DFT results

| compound | system | theory | Wiberg bond order between the central Ta and the leaving N |
|---|---|---|---|
| intermediate in the aqueous cleavage of the Ta-N bond of TaO(OH)2-NHTaO(OH)2 (a cluster model of the oxidised surface of a nitride of Ta) by HF with H3O⁺ | 3 further explicit waters, etchant at 1 mol/L, its parts already together, a path on which the metal first binds the new group; at this point: with the bond whole and a new group other than water on the metal | ωB97M-V/SMD//B3LYP-D4 | 0.48 |
| intermediate in the aqueous cleavage of the Ta-N bond of TaO(OH)2-NHTaO(OH)2 (a cluster model of the oxidised surface of a nitride of Ta) by HF | 3 further explicit waters, etchant at 1 mol/L, a path on which the metal first binds the new group; at this point: with the bond whole and a new group other than water on the metal | ωB97M-V/SMD//B3LYP-D4 | 0.41 |